Computed values

According to HSE06, N(i)-Ge(Si) in silicon (charge 0, spin 1/2, about Cs symmetry, nucleus: Si with 1 N at 1.73 Å and 3 Si at 2.29 to 2.66 Å, with the most spin) has a ∫(ρ↑ − ρ↓) dV over the atom's Voronoi cell of 0.431 electrons, a site-projected net spin of s character (PAW sphere) of 0.021 electrons, an atomic p spin population ρp (PAW sphere) of 0.149 electrons and a Nd↑ − Nd↓ in the atom's PAW sphere of 0.002 electrons.